Formula; Space group; Case; Method; Result
NaAg₂ScCl₆ (sodium silver scandium chloride); R3; -; MACE-MPA-0 (machine-learned potential); "VRH shear modulus G 7.33 GPa; Young's modulus E in the Hill approximation 19.92 GPa; elastic constant C11 35.85 GPa; elastic constant C12 20.39 GPa; elastic constant C13 16.53 GPa; elastic constant C33 33.11 GPa"
Ti5Nb; Amm2; -3% uniaxial strain along [001]; PBEsol; "density of states N(E) averaged over approximately E_F ± 0.2 eV 1.468 states/eV per atom; strain-induced change in total energy 5.315 meV/atom; axial stress under uniaxial loading (tensile positive) -2.741 GPa"
Pt2Cu3Au3; Pm; Pm order with 33% unlike pairs; SevenNet-0 (machine-learned potential); E_form -0.03 eV/atom
BiVO₄ (bismuth vanadium oxide); Cmcm; -; PBEsol; "hole effective mass (harmonic mean over directions) 1.819 mₑ; median of the energy distribution of optical transitions 5.778 eV"